Simulation summary

r²SCAN predicts that SrMgAsF (P4/nmm) has an electronic contribution to the dielectric constant of 5.51, an ionic dielectric constant ε_ion of 8.58, a refractive index (RI) of 2.35, an optical birefringence of 0.370, a below-gap reflectance of 0.162 and an electronic polarizability of 11.9 Å³ per formula unit.

r²SCAN and HSE06 predicts that Ba3Ho2Cu2PtO10 (C2/m) has an electronic contribution to the dielectric constant of 4.35, an ionic dielectric constant ε_ion of 10.3, a refractive index (RI) of 2.09, an optical birefringence of 0.158, a below-gap reflectance of 0.124 and an electronic polarizability of 32.3 Å³ per formula unit.

HSE predicts that NdMnPO (P4/nmm) has an electronic contribution to the dielectric constant of 7.75, a refractive index (RI) of 2.78, an optical birefringence of 0.448, a below-gap reflectance of 0.222 and an electronic polarizability of 11.6 Å³ per formula unit.

r²SCAN predicts that BaNd2O4 (Pnma) has an electronic contribution to the dielectric constant of 4.21, an ionic dielectric constant ε_ion of 18.9, a refractive index (RI) of 2.05, an optical birefringence of 0.045, a below-gap reflectance of 0.119 and an electronic polarizability of 14.9 Å³ per formula unit.